First-principles data

Ba2Ir2In3Sn in Cm by DFT (r2SCAN) → average volume per atom 26 Å^3/atom
In$_{2}$PtRhBa in P4/nmm by DFT (r2SCAN) → average QTAIM atomic volume of Ba 25.9 Å3, average QTAIM atomic volume of Rh 23.2 Å3, average QTAIM atomic volume of Pt 29.7 Å3, average QTAIM atomic volume of In 20.6 Å3
ZnInMoF6 in P312 by r2SCAN+U → average volume per atom 17 Å^3/atom
Ir$_{5}$Ni$_{2}$Y$_{2}$ in R-3m by DFT (r2SCAN) → average volume per atom 16 Å^3/atom
Sn4Se3S2 in C2/m by r2SCAN+rVV10 → electronic density of states N(E$_{F}$) with SO coupling 0.34 per eV per atom
TaBa$_{2}$OS$_{3}$ in Immm by DFT (r2SCAN) → barium 5d density of states at the Fermi energy per eV per barium atom 0.057, tantalum 5d density of states at the Fermi energy per eV per tantalum atom 0.91, oxygen 2p density of states at the Fermi energy per eV per oxygen atom 0.022, sulfur 3p density of states at the Fermi energy per eV per sulfur atom 0.056
Gd$_{2}$(C$_{3}$H$_{2}$O$_{6}$)$_{3}$·6H$_{2}$O in R32, 155Gd Mössbauer spectrum by r2SCAN+rVV10 → Gd isomer shift relative to the SmPd$_{3}$ source 0.59 mm/s, Gd quadrupole coupling constant -1.84 mm/s, Gd-site V$_{zz}$ -4.19 ×10²¹ V/m², gadolinium electric field gradient (EFG) asymmetry parameter 0.00
Gd2AgAl3 in R-3m by DFT (r2SCAN) → average QTAIM atomic volume of Gd 19.5 Å3, average QTAIM atomic volume of Ag 25.5 Å3, average QTAIM atomic volume of Al 19.6 Å3
Co$_{2}$S$_{3}$ in R-3 by hybrid DFT (HSE06) → calculated E$_{gap}$ 0.0 eV
CaFeSn2O6 in P42/nmc by r2SCAN+U → average volume per atom 12 Å^3/atom
Ga$_{6}$IrCa$_{2}$ in C2/m by DFT (r2SCAN) → interband imaginary permittivity ε″ at 3 eV 17, interband imaginary permittivity ε″ at 5 eV 7.5
Cu$_{2}$ScYSi$_{2}$ in P-3m1 by DFT (r2SCAN) → hyperbolic spectral bandwidth Δ(ħω) 0.00 eV, mean ε2 over 800–2500 nm (interband only, no Drude term) 31
SrAlAmO4 in I4mm by DFT (r2SCAN) → CBM effective mass 12.00 mₑ
InZnPtPd in F-43m by DFT (r2SCAN) → palladium 4d density of states at the Fermi energy per eV per palladium atom 0.26, platinum 5d density of states at the Fermi energy per eV per platinum atom 0.29, zinc 3d density of states at the Fermi energy per eV per zinc atom 0.008, indium 5s density of states at the Fermi energy per eV per indium atom 0.073, indium 5p density of states at the Fermi energy per eV per indium atom 0.43
Ca3Mg2Cu2P4 in P-3m1 by hybrid DFT (HSE06) → calculated smallest valence-to-conduction band separation at the same k-point 1.99 eV, calculated E$_{g}$ (with SOC) 0.94 eV
InIrMg$_{2}$ in P4/mmm by DFT (r2SCAN) → ρλ figure of merit along the worst transport axis 14.3 ×10⁻¹⁶ Ω m²